DFT results

BaSr7Mo8O24 (space group P2) was studied in r2SCAN+U, where its main component Vzz of the EFG tensor at Ba equals -0.88 ×10²¹ V/m², its ηQ(Ba) equals 0.10, its magnitude of the Ba quadrupole coupling constant equals 5.01 MHz and its highest NQR transition frequency for Ba equals 2.51 MHz.

Within r2SCAN, Ba2Cu4SnSb3 (space group P-4m2, #115) is found to have a main component Vzz of the EFG tensor at Ba of 3.47 ×10²¹ V/m², a ηQ(Ba) of 0.47, a magnitude of the Ba quadrupole coupling constant of 19.8 MHz, a highest NQR transition frequency for Ba of 10.3 MHz, a main component Vzz of the EFG tensor at Sn of -26.6 ×10²¹ V/m² and a ηQ(Sn) of 0.00.

Within r2SCAN, CuScOSe (space group P4/nmm, #129) is found to have a main component Vzz of the EFG tensor at Cu of -0.75 ×10²¹ V/m², a ηQ(Cu) of 0.00, a magnitude of the Cu quadrupole coupling constant of 3.97 MHz, a highest NQR transition frequency for Cu of 1.98 MHz, a main component Vzz of the EFG tensor at Sc of 4.35 ×10²¹ V/m² and a ηQ(Sc) of 0.00.

Within r2SCAN+rVV10, KI2Br6 (space group C2/c) is found to have a main component Vzz of the EFG tensor at K of -0.70 ×10²¹ V/m², a ηQ(K) of 0.42, a magnitude of the K quadrupole coupling constant of 1.02 MHz, a highest NQR transition frequency for K of 0.522 MHz, a main component Vzz of the EFG tensor at I of 123 ×10²¹ V/m² and a ηQ(I) of 0.98.